DFT results

Al3Li (Pm-3m) (at stoichiometry) was studied in RPBE + transition-state theory with r2SCAN vibrations (remark: the same calculation in r2SCAN missed its lab check on diffusion in compounds; a lower path may exist), where its activation energy for net-transport (not tracer) diffusion of Li at 300 °C equals 1.74 eV, its base-10 logarithm of the net-transport diffusion coefficient of lithium, as distinct from its tracer value, in cm²/s at 100 °C equals -23.2, its base-10 logarithm of the net-transport diffusion coefficient of lithium, as distinct from its tracer value, in cm²/s at 300 °C equals -15.1 and its base-10 logarithm of the net-transport diffusion coefficient of lithium, as distinct from its tracer value, in cm²/s at 400 °C equals -12.8.